| Compound | Symmetry | System | Functional | Calculated maximum gap around the Fermi energy [eV] | Calculated E_LUMO − E_HOMO [eV] | Total spin magnetic moment of the cell [μB] | Largest local spin magnetic moment μ_spin [μB] |
|---|---|---|---|---|---|---|---|
| Cs2LiMnO4 | #36 | N_O (site 2 of 3), 1 of 16 replaced | HSE06 hybrid DFT | 2.220 | 2.220 | 7 | 1.633 |